{"compound": "tetragonal SnMn₆CrN₂", "space_group": "P4/mmm", "method": "r2SCAN", "average volume of chromium atoms by Bader partitioning [Å^3]": 12.6, "average volume of manganese atoms by Bader partitioning [Å^3]": 12.6, "average volume of tin atoms by Bader partitioning [Å^3]": 23.0, "average volume of nitrogen atoms by Bader partitioning [Å^3]": 10.1}